First-principles data

- InGa5P2As4 (Pm), +2.4% biaxial strain in the (001) plane: GFN1-xTB (tight binding) energy relative to the unstrained cell 9.950 meV/atom, mean in-plane stress, positive in tension 2.764 GPa
- Li$_{4}$NCl (R-3m), ε$_{biax}$ = +3% in the (10-10) plane, all other strains zero: optB88-vdW energy relative to the unstrained cell 6.638 meV/atom, mean in-plane stress, positive in tension 2.642 GPa
- ZrSnSi$_{2}$O$_{8}$ (I-4), -3% (001) biaxial strain: MS-B86bl energy relative to the unstrained cell 27.14 meV/atom, mean in-plane stress, positive in tension -14.28 GPa
- MnRh2In (P4/mmm), +2% biaxial strain in the (001) plane: SevenNet-0 (machine-learned potential) energy relative to the unstrained cell 4.559 meV/atom, mean in-plane stress, positive in tension 2.700 GPa
- Mg$_{6}$Pd$_{8}$SbAs (P2/m), ε$_{biax}$ = +1% in the (001) plane, all other strains zero: PET-MAD-S 1.6 (machine-learned potential) energy relative to the unstrained cell 2.197 meV/atom, mean in-plane stress, positive in tension 2.145 GPa
- Fe$_{3}$Al intermetallic (I4/mmm), -1% (001) biaxial strain: SevenNet-l3i5 (machine-learned potential) energy relative to the unstrained cell 0.722 meV/atom, mean in-plane stress, positive in tension -0.897 GPa
- Sn$_{4}$GeTe$_{5}$ (I4), +1% (001) biaxial strain: PET-OMAD-S (machine-learned potential) energy relative to the unstrained cell 2.212 meV/atom, mean in-plane stress, positive in tension 1.153 GPa
- wolframite-type NiMoO$_{4}$, uniaxial strain ε = +0.8% along [010]: SevenNet-0 (machine-learned potential) energy relative to the unstrained cell 0.218 meV/atom, uniaxial stress, positive in tension 0.839 GPa
- lanthanum yttrium aluminum oxide (La$_{4}$Y$_{3}$AlO$_{12}$) (P-1), -2.4% (100) biaxial strain: PBEsol energy relative to the unstrained cell 11.80 meV/atom, mean in-plane stress, positive in tension -5.667 GPa
- C$_{19}$Cr$_{2}$Fe$_{3}$O$_{19}$Sb$_{2}$ (P-1), uniaxial [010] strain of -3%, laterally clamped: r2SCAN+rVV10 energy relative to the unstrained cell 1.147 meV/atom, uniaxial stress, positive in tension -0.884 GPa
- zinc gallium selenide (Zn$_{3}$Ga$_{2}$Se$_{6}$) (R3), ε$_{biax}$ = +2% in the (10-10) plane, all other strains zero: PBEsol energy relative to the unstrained cell 5.731 meV/atom, mean in-plane stress, positive in tension 2.048 GPa
- gallium aluminum phosphide (GaAl$_{2}$P$_{3}$) (Cc), uniaxial [100] strain of +2%, laterally clamped: SevenNet-0 (machine-learned potential) energy relative to the unstrained cell 3.284 meV/atom, uniaxial stress, positive in tension 2.537 GPa